Simulation summary

normal-density SiO₂ continuous random network generated by bond switching, reaction Si-O + HCl → Si-Cl + H-O of one molecule with one Si-O bond, at one Si–O–Si linkage of 130°, 1.63 Å breaking bond selected for a low-energy final state, target Si bonded to 4 O, leaving O to 2 Si | r2SCAN+rVV10 (remark: this method missed its lab check on reaction energies; the glass is a bond-switching model) | free energy of reaction (each gas at 1 bar, 25 °C): 0.33 eV | free energy of reaction (each gas at 1 bar, 400 °C): 0.88 eV | free energy of reaction (each gas at 1 bar, 900 °C): 1.59 eV